Relaxed structures from a DFT study of interstitial Zn at the As core of the Frank partial of vacancy type in GaAs (F-43m)

They can include metastable forms and reference structures, such as a clean host or a free molecule. Learned potentials proposed many of the starting structures, and made any amorphous part.

The defect in the dipole's cell (As308Ga308Zn, charge +2), relaxed in r2SCAN:
617
Lattice="21.3215 -21.2769 -1.8854 20.0624 21.2769 1.9412 0 0 16.0337" pbc="T T T"
Ga 26.272 -11.026 0.048
As 26.284 -8.571 0.042
Ga 28.517 -7.577 0.037
As 33.068 -7.424 0.043
Ga 7.86 -6.667 0.043
As 28.502 -5.177 0.034
Ga 24.008 -4.54 0.042
As 7.901 -4.198 0.034
Ga 30.553 -3.864 0.044
Ga 10.267 -3.679 -0.038
Ga 3.354 -2.966 0.03
As 24.101 -2.107 0.036
Ga 29.537 -1.686 0.042
Ga 26.363 -1.219 0.022
As 3.498 -0.476 0.042
As 19.113 -18.342 0.092
Ga 21.499 -17.579 0.096
As 21.578 -15.116 0.078
Ga 23.925 -14.331 0.076
Ga 16.946 -14.104 0.079
As 23.961 -11.869 0.058
As 17.002 -11.64 0.07
Ga 19.345 -10.95 0.067
Ga 12.431 -10.418 0.077
As 19.379 -8.5 0.061
As 12.446 -7.963 0.087
Ga 21.699 -7.753 0.054
Ga 14.813 -7.405 0.057
Ga 35.281 -6.24 0.058
As 21.708 -5.308 0.051
As 14.847 -4.969 0.055
Ga 17.192 -4.34 0.061
As 35.283 -3.721 0.054
Ga 37.645 -2.843 0.058
As 17.247 -1.918 0.079
Ga 19.563 -1.175 0.061
Ga 12.633 -0.735 0.084
As 37.714 -0.349 0.051
Ga 10.925 3.345 0.39
As 12.666 1.598 0.96
As 7.346 6.159 1.941
Ga 9.414 7.575 1.858
As 14.09 7.698 1.909
As 9.53 10.044 1.881
Ga 11.684 11.373 1.93
Ga 27.453 -14.289 2.05
As 27.476 -11.786 2.045
Ga 29.681 -10.603 2.023
As 29.76 -8.143 2.04
Ga 25.144 -7.759 2.049
As 25.148 -5.309 2.046
Ga 27.404 -4.373 2.04
As 31.888 -4.254 2.048
As 4.493 -3.853 2.035
Ga 6.878 -3.213 2.048
As 27.723 -1.945 2.038
Ga 22.995 -1.247 2.043
As 34.068 -0.301 2.043
Ga 4.8 0.3 2.027
Ga 31.874 0.995 2.032
As 22.986 1.18 2.038
Ga 25.295 1.957 2.028
Ga 18.527 2.099 2.049
As 4.976 2.807 2.015
As 32.16 3.475 2.022
Ga 7.38 3.57 2.047
Ga 34.545 4.029 2.025
As 25.302 4.362 2.019
As 18.536 4.527 2.037
Ga 27.649 4.924 2.019
Ga 20.831 5.307 2.02
As 34.654 6.514 2.014
As 27.727 7.356 2.004
As 20.847 7.743 1.993
Ga 30.106 7.855 2.008
Ga 23.164 8.477 1.996
Ga 16.345 8.602 1.969
As 30.125 10.311 1.999
As 23.187 10.919 1.983
As 16.317 11.043 1.953
Ga 25.528 11.592 1.989
Ga 18.625 11.875 1.968
As 25.558 14.038 1.978
As 18.642 14.329 1.957
Ga 20.982 15.105 1.968
As 21.046 17.565 1.96
As 22.686 -18.408 2.105
Ga 17.942 -17.491 2.095
As 25.117 -15.147 2.073
As 18.063 -15.013 2.083
Ga 20.419 -14.276 2.084
As 20.477 -11.814 2.071
As 13.549 -11.344 2.071
Ga 22.809 -11.04 2.064
Ga 15.899 -10.725 2.073
As 22.838 -8.583 2.058
As 15.924 -8.274 2.071
As 8.957 -7.583 2.055
Ga 18.269 -7.628 2.065
Ga 11.308 -6.99 2.063
Ga 31.892 -6.757 2.051
As 18.295 -5.191 2.065
As 11.319 -4.502 2.067
Ga 20.608 -4.455 2.056
Ga 13.726 -4.146 2.061
Ga 34.059 -2.921 2.052
As 20.688 -2.018 2.054
As 13.705 -1.738 2.073
Ga 16.089 -1.092 2.067
As 7.144 -0.708 2.051
Ga 38.954 0.457 2.053
As 16.251 1.305 2.083
Ga 13.967 5.306 2.113
As 11.549 4.753 2.467
As 12.721 1.518 3.432
As 10.83 6.89 3.686
Ga 12.894 8.294 3.902
As 12.89 10.726 3.93
As 15.151 14.26 3.947
As 12.449 -7.95 4.044
Ga 28.515 -7.581 4.042
As 33.075 -7.455 4.047
As 28.5 -5.182 4.045
Ga 24.007 -4.541 4.05
Ga 30.551 -3.868 4.049
Ga 3.35 -2.969 4.032
Ga 29.536 -1.689 4.025
Ga 19.561 -1.168 4.046
Ga 26.36 -1.219 4.045
As 3.497 -0.483 4.007
Ga 1.16 0.395 3.999
As 30.535 0.502 4.04
Ga 35.362 0.517 4.039
As 26.394 1.159 4.043
Ga 21.86 2.02 4.04
Ga 15.055 2.137 4.01
As 35.622 3.047 4.033
Ga 3.75 3.653 4.001
As 28.738 4.116 4.042
As 21.917 4.453 4.029
Ga 31.127 4.475 4.038
Ga 24.225 5.193 4.038
Ga 17.433 5.362 4.035
As 31.213 6.931 4.018
Ga 33.577 7.473 4.021
As 24.274 7.621 4
As 17.442 7.791 3.987
Ga 26.615 8.269 3.987
Ga 19.743 8.592 3.998
As 26.643 10.702 3.987
As 19.752 11.037 3.978
Ga 29.018 11.234 4
Ga 15.136 11.786 3.954
Ga 22.079 11.793 3.985
As 22.117 14.248 3.974
Ga 24.469 14.952 3.985
Ga 17.472 15.136 3.958
As 17.506 17.603 3.95
Ga 19.874 18.4 3.959
As 19.972 20.878 3.95
As 19.113 -18.343 4.104
Ga 21.496 -17.582 4.109
As 21.582 -15.119 4.089
Ga 23.933 -14.338 4.082
Ga 16.946 -14.111 4.085
As 23.962 -11.875 4.068
As 17.002 -11.646 4.075
Ga 19.344 -10.952 4.075
Ga 26.274 -11.036 4.052
Ga 12.438 -10.405 4.06
As 26.283 -8.578 4.052
As 19.378 -8.502 4.069
Ga 21.698 -7.754 4.062
Ga 14.813 -7.384 4.079
Ga 7.859 -6.661 4.063
Ga 35.279 -6.251 4.061
As 21.708 -5.309 4.059
As 14.839 -4.944 4.087
Ga 17.189 -4.334 4.068
As 7.898 -4.189 4.07
As 35.283 -3.728 4.052
Ga 37.642 -2.845 4.065
As 24.099 -2.108 4.051
As 17.246 -1.912 4.054
Ga 12.687 -0.812 4.118
As 37.712 -0.351 4.055
Ga 8.246 0.09 4.15
As 19.557 1.263 4.078
As 8.55 2.603 4.064
As 15.16 4.53 4.059
Ga 10.262 -3.668 4.172
Ga 11.001 3.168 4.238
As 10.343 -1.244 4.809
Ga 28.612 1.828 4.799
Ga 9.536 7.351 5.818
As 9.597 9.893 5.837
As 7.34 6.15 5.917
As 13.988 7.538 5.937
Ga 11.686 11.33 5.933
As 27.488 -11.801 6.047
Ga 29.721 -10.676 5.979
As 29.779 -8.194 6.018
Ga 31.893 -6.773 6.044
Ga 27.401 -4.364 6.042
As 31.891 -4.262 6.048
As 4.467 -3.857 6.043
As 27.736 -1.939 6.043
Ga 4.663 0.332 6.033
Ga 31.933 0.873 6.041
As 22.939 1.17 6.043
Ga 25.219 1.918 6.036
As 4.948 2.817 6.005
As 32.158 3.41 6.031
Ga 7.357 3.603 6.028
Ga 34.531 4.019 6.036
As 25.342 4.344 6.026
Ga 27.674 5.059 6.024
Ga 20.817 5.296 6.032
As 34.652 6.505 6.028
As 27.712 7.455 6.012
As 20.863 7.736 5.995
Ga 30.109 7.875 6.015
Ga 16.252 8.528 5.98
Ga 23.176 8.481 6.002
As 30.134 10.327 6.008
As 23.191 10.92 5.99
As 16.283 10.988 5.963
Ga 25.536 11.576 5.998
Ga 18.596 11.848 5.976
As 25.561 14.028 5.991
As 18.628 14.309 5.965
Ga 20.971 15.094 5.974
As 21.041 17.557 5.965
As 22.693 -18.407 6.118
Ga 17.942 -17.489 6.105
As 25.131 -15.149 6.085
As 18.065 -15.011 6.093
Ga 20.423 -14.276 6.092
Ga 27.476 -14.304 6.058
As 20.476 -11.813 6.08
As 13.539 -11.324 6.077
Ga 22.807 -11.039 6.07
Ga 15.898 -10.737 6.078
As 22.837 -8.582 6.066
As 15.925 -8.292 6.072
Ga 25.143 -7.757 6.053
As 8.975 -7.589 6.063
Ga 18.266 -7.631 6.073
Ga 11.358 -7.109 6.075
As 25.147 -5.307 6.053
As 18.289 -5.194 6.071
As 11.409 -4.678 6.079
Ga 20.601 -4.459 6.062
Ga 13.741 -4.025 6.088
Ga 6.833 -3.183 6.066
Ga 34.075 -2.942 6.057
As 20.656 -2.024 6.061
As 13.857 -1.576 6.117
Ga 22.968 -1.256 6.051
Ga 16.206 -1.038 6.07
As 6.922 -0.646 6.085
As 34.128 -0.333 6.051
Ga 38.961 0.454 6.062
As 16.059 1.367 6.108
Ga 18.394 2.114 6.065
As 18.515 4.538 6.051
Ga 13.908 5.096 6.059
As 12.116 3.449 6.355
As 10.382 -1.205 7.335
Ga 28.61 1.83 7.272
As 10.69 6.869 7.868
Ga 12.825 8.214 7.936
As 12.872 10.672 7.941
Ga 26.274 -11.031 8.045
Ga 28.523 -7.587 8.016
As 28.505 -5.185 8.033
As 7.914 -4.185 8.046
Ga 30.551 -3.865 8.045
Ga 10.275 -3.637 7.98
Ga 3.353 -2.962 8.048
Ga 26.357 -1.217 8.039
Ga 8.338 0.19 7.958
Ga 1.161 0.397 8.037
As 30.531 0.505 8.039
As 26.393 1.161 8.031
As 19.566 1.26 8.041
Ga 21.865 2.019 8.049
As 8.588 2.819 8.039
As 35.624 3.045 8.04
Ga 3.763 3.652 8.008
As 28.736 4.123 8.011
As 21.922 4.452 8.033
Ga 31.126 4.476 8.018
Ga 24.228 5.192 8.012
As 31.213 6.933 8.018
Ga 33.573 7.488 8.025
As 24.272 7.621 8.012
As 17.456 7.785 7.973
Ga 26.613 8.267 8.033
Ga 19.752 8.589 7.987
As 26.641 10.7 8.013
As 19.752 11.035 7.981
Ga 29.013 11.233 8.011
Ga 15.113 11.768 7.959
Ga 22.078 11.792 7.99
As 22.112 14.246 7.981
As 15.144 14.251 7.954
Ga 24.462 14.949 7.988
Ga 17.467 15.132 7.965
As 17.506 17.602 7.958
Ga 19.879 18.402 7.967
As 19.995 20.88 7.959
As 19.116 -18.34 8.112
Ga 21.502 -17.577 8.118
As 21.589 -15.115 8.097
Ga 23.943 -14.333 8.089
Ga 16.947 -14.104 8.095
As 23.964 -11.871 8.072
As 17.002 -11.639 8.087
Ga 19.345 -10.948 8.083
Ga 12.431 -10.416 8.093
As 26.287 -8.575 8.052
As 19.378 -8.498 8.078
As 12.447 -7.96 8.103
Ga 21.697 -7.751 8.07
Ga 14.814 -7.403 8.069
As 33.073 -7.446 8.053
Ga 7.866 -6.657 8.059
Ga 35.28 -6.251 8.07
As 21.705 -5.306 8.067
As 14.848 -4.97 8.063
Ga 24.005 -4.54 8.057
Ga 17.19 -4.331 8.076
As 35.283 -3.728 8.069
Ga 37.643 -2.846 8.074
As 24.095 -2.106 8.053
As 17.242 -1.91 8.092
Ga 29.534 -1.687 8.052
Ga 19.557 -1.171 8.077
Ga 12.705 -0.625 8.086
As 3.497 -0.476 8.06
As 37.714 -0.352 8.068
Ga 35.363 0.517 8.062
Ga 10.709 4.357 8.108
As 15.144 4.512 8.08
Ga 17.412 5.357 8.061
Ga 14.969 2.109 8.208
As 12.616 1.709 8.841
Ga 9.426 7.531 9.839
As 14.112 7.659 9.924
As 9.548 9.998 9.915
Ga 11.692 11.346 9.939
Ga 29.634 -10.562 9.978
As 29.751 -8.112 10.038
Ga 31.893 -6.744 10.045
Ga 27.404 -4.373 10.041
As 4.504 -3.84 10.05
Ga 6.891 -3.186 10.046
As 27.723 -1.945 10.045
As 7.173 -0.667 10.031
Ga 4.811 0.308 10.038
Ga 31.874 0.995 10.047
Ga 25.293 1.956 10.047
As 4.968 2.811 10.028
As 32.16 3.475 10.038
Ga 7.361 3.595 10.02
Ga 34.545 4.029 10.041
As 25.3 4.361 10.037
As 18.544 4.526 10.049
Ga 27.647 4.923 10.035
Ga 20.834 5.308 10.037
As 7.333 6.169 9.975
As 34.654 6.514 10.03
As 27.726 7.355 10.021
As 20.85 7.745 10.005
Ga 30.106 7.854 10.024
Ga 23.166 8.48 10.011
Ga 16.355 8.598 9.97
As 30.126 10.31 10.016
As 23.19 10.922 9.998
As 16.311 11.035 9.966
Ga 25.531 11.598 10.005
Ga 18.62 11.873 9.981
As 25.563 14.045 9.995
As 18.64 14.326 9.973
Ga 20.981 15.105 9.984
As 21.045 17.564 9.977
As 22.7 -18.403 10.128
Ga 17.943 -17.49 10.113
As 25.131 -15.142 10.103
As 18.065 -15.012 10.099
Ga 20.422 -14.275 10.098
Ga 27.465 -14.269 10.074
As 20.478 -11.812 10.087
As 27.46 -11.771 10.066
As 13.549 -11.344 10.086
Ga 22.809 -11.039 10.077
Ga 15.899 -10.722 10.09
As 22.838 -8.582 10.072
As 15.923 -8.271 10.087
Ga 25.145 -7.758 10.059
As 8.959 -7.583 10.069
Ga 18.267 -7.624 10.082
Ga 11.308 -6.985 10.077
As 25.148 -5.309 10.058
As 18.292 -5.185 10.082
As 11.324 -4.499 10.078
Ga 20.605 -4.452 10.073
As 31.885 -4.245 10.052
Ga 13.733 -4.145 10.07
Ga 34.06 -2.917 10.062
As 20.682 -2.015 10.073
As 13.71 -1.75 10.066
Ga 22.99 -1.246 10.061
Ga 16.082 -1.085 10.087
As 34.069 -0.298 10.058
Ga 38.955 0.459 10.07
As 22.983 1.181 10.056
As 16.265 1.31 10.088
Ga 18.532 2.097 10.068
Ga 14.035 5.264 10.087
As 11.633 4.703 10.445
As 12.787 1.426 11.341
As 10.908 6.784 11.666
Ga 12.922 8.27 11.909
As 12.893 10.709 11.947
Ga 28.504 -7.559 12.044
Ga 3.355 -2.964 12.046
Ga 29.535 -1.685 12.037
As 3.503 -0.475 12.019
Ga 1.165 0.4 12.014
Ga 15.055 2.111 12.018
As 8.56 2.58 12.036
Ga 3.771 3.657 12.023
As 21.915 4.453 12.049
As 31.213 6.931 12.035
Ga 33.577 7.473 12.036
As 24.273 7.621 12.017
As 17.448 7.789 11.997
Ga 26.614 8.27 12.003
Ga 19.748 8.592 12.01
As 26.643 10.703 12.003
As 19.755 11.039 11.99
Ga 29.018 11.234 12.016
Ga 15.137 11.782 11.969
Ga 22.083 11.797 11.999
As 15.151 14.258 11.963
As 22.122 14.253 11.99
Ga 24.476 14.961 12
Ga 17.472 15.135 11.974
As 17.506 17.603 11.967
Ga 19.875 18.401 11.976
As 19.973 20.879 11.969
As 19.116 -18.341 12.121
Ga 21.502 -17.581 12.127
As 21.58 -15.118 12.106
Ga 23.928 -14.334 12.098
Ga 16.945 -14.109 12.101
As 23.957 -11.871 12.086
As 17.001 -11.644 12.092
Ga 26.262 -11.023 12.075
Ga 19.344 -10.95 12.09
Ga 12.438 -10.407 12.075
As 26.279 -8.568 12.068
As 19.379 -8.5 12.085
As 12.45 -7.952 12.057
Ga 21.699 -7.753 12.078
Ga 14.813 -7.385 12.098
As 33.073 -7.404 12.056
Ga 7.858 -6.663 12.072
Ga 35.288 -6.23 12.073
As 21.709 -5.308 12.075
As 28.495 -5.165 12.054
As 14.838 -4.945 12.102
Ga 24.009 -4.541 12.065
Ga 17.187 -4.331 12.089
As 7.897 -4.19 12.071
Ga 30.552 -3.862 12.058
As 35.285 -3.714 12.066
Ga 37.646 -2.838 12.08
As 24.099 -2.108 12.066
As 17.24 -1.909 12.077
Ga 19.556 -1.168 12.069
Ga 26.362 -1.224 12.061
Ga 12.698 -0.847 12.126
As 37.714 -0.346 12.072
As 30.535 0.505 12.057
Ga 35.363 0.52 12.055
As 26.395 1.155 12.06
As 19.557 1.264 12.101
Ga 21.86 2.02 12.063
Ga 11.037 2.965 12.068
As 35.623 3.049 12.05
As 28.737 4.117 12.058
As 15.181 4.506 12.069
Ga 31.126 4.475 12.055
Ga 24.224 5.192 12.057
Ga 17.451 5.358 12.051
Ga 10.263 -3.677 12.181
Ga 8.24 0.07 12.159
As 10.344 -1.253 12.822
Ga 28.611 1.829 12.816
Zn 10.944 5.743 13.883
As 9.541 10.118 13.854
Ga 11.734 11.403 13.947
Ga 29.667 -10.567 14.036
As 29.752 -8.114 14.047
Ga 4.666 0.333 14.049
As 5.001 2.828 14.028
As 32.157 3.411 14.047
Ga 7.452 3.578 14.045
As 25.342 4.342 14.043
Ga 27.674 5.06 14.04
As 7.365 6.191 13.977
As 34.652 6.506 14.044
As 27.712 7.455 14.028
As 14.017 7.582 13.971
As 20.859 7.736 14.014
Ga 30.109 7.874 14.032
Ga 16.288 8.548 13.995
Ga 23.174 8.48 14.019
As 30.134 10.326 14.024
As 23.189 10.919 14.006
As 16.296 11.004 13.98
Ga 25.534 11.574 14.013
Ga 18.609 11.856 13.99
As 25.56 14.027 14.006
As 18.634 14.316 13.982
Ga 20.976 15.099 13.989
As 21.046 17.561 13.98
As 22.705 -18.406 14.133
Ga 17.94 -17.489 14.121
As 25.114 -15.147 14.106
As 18.061 -15.01 14.108
Ga 20.417 -14.274 14.107
Ga 27.446 -14.296 14.104
As 20.475 -11.811 14.096
As 27.477 -11.784 14.071
As 13.538 -11.324 14.094
Ga 22.805 -11.036 14.09
Ga 15.898 -10.737 14.096
As 22.838 -8.58 14.083
As 15.925 -8.291 14.091
Ga 25.143 -7.752 14.074
As 8.971 -7.59 14.077
Ga 18.267 -7.632 14.09
Ga 11.357 -7.121 14.088
Ga 31.894 -6.742 14.068
As 25.149 -5.304 14.071
As 18.29 -5.196 14.088
As 11.408 -4.692 14.089
Ga 20.603 -4.461 14.08
Ga 27.404 -4.365 14.065
As 31.885 -4.24 14.068
Ga 13.741 -4.041 14.109
As 4.458 -3.87 14.058
Ga 6.822 -3.218 14.07
Ga 34.075 -2.933 14.075
As 20.659 -2.026 14.078
As 27.744 -1.94 14.062
As 13.849 -1.587 14.144
Ga 22.972 -1.258 14.068
Ga 16.201 -1.047 14.101
As 6.9 -0.692 14.075
As 34.129 -0.328 14.068
Ga 38.963 0.457 14.079
Ga 31.933 0.875 14.058
As 22.941 1.168 14.063
As 16.048 1.361 14.13
Ga 25.221 1.915 14.054
Ga 18.393 2.112 14.088
Ga 34.53 4.02 14.053
As 18.509 4.537 14.078
Ga 14.025 5.138 14.086
Ga 20.816 5.296 14.054
As 11.977 3.668 14.22
Ga 9.315 7.752 14.219
As 10.333 -1.247 15.348
Ga 28.612 1.832 15.289
Ga 12.865 8.376 15.947
Ga 8.249 0.076 15.992
As 26.397 1.159 16.049
Ga 3.782 3.652 16.027
As 28.737 4.124 16.028
Ga 31.127 4.477 16.036
Ga 24.229 5.192 16.029
As 31.213 6.934 16.035
As 10.819 7.029 15.966
Ga 33.573 7.488 16.041
As 24.27 7.62 16.029
As 17.451 7.79 16.003
Ga 26.612 8.266 16.05
Ga 19.752 8.587 16.009
As 26.638 10.698 16.029
As 12.911 10.788 15.963
As 19.751 11.033 15.999
Ga 29.011 11.231 16.027
Ga 15.156 11.821 15.978
Ga 22.077 11.787 16.007
As 22.107 14.24 15.998
As 15.158 14.289 15.97
Ga 24.456 14.939 16.004
Ga 17.481 15.151 15.982
As 17.513 17.616 15.974
Ga 19.886 18.409 15.983
As 20 20.886 15.974
Ga 1.162 0.399 16.054
As 30.532 0.506 16.057
Ga 35.363 0.518 16.081
As 19.564 1.257 16.061
Ga 21.865 2.018 16.066
As 8.545 2.617 16.1
As 35.622 3.045 16.057
As 15.111 4.534 16.149
As 21.922 4.451 16.052
Ga 17.408 5.363 16.087
Ga 15.006 2.142 16.231
